First-principles data

tetragonal Sb₁₆Si₇TiZn₈ (213) in I-4 by DFT-r2SCAN → surface energy γ 0.65 J/m^2
Ba15Zr4Ti12SnO48 in Cm, no spin by DFT-HSE06 → V/N 13.4 Å^3/atom
rhombohedral FeRh₄Si₂ in R-3m by DFT-r2SCAN → V/N 13.6 Å^3/atom
monoclinic Li₂PdBr₄ (lithium tetrabromopalladate(II)) in C2/m, (20-1) slab by the study of adsorption in HSE06 (starting from r²SCAN+rVV10's structures) → HSE06 adsorption energy of CO -0.171 eV
NiTiTeO6 in P42nm by r²SCAN+U, from the elastic constants → polycrystalline P-wave velocity V_P 7.61 km s⁻¹, shear-wave speed in the polycrystal 4.14 km s⁻¹, Debye temperature θ_D calculated from elastic constants 610 K
Er4Pd3Cu in Pmm2 by RPA on RPBE's orbitals, for r²SCAN's lowest face → surface energy γ (RPA) 1.26 J/m^2
monoclinic Hf₄NO (100) in P2₁/c by r²SCAN+rVV10 → vacuum work function 3.80 eV
tetragonal GaLiPo₂ in I-42d by r²SCAN+rVV10 → bulk elastic modulus 27 GPa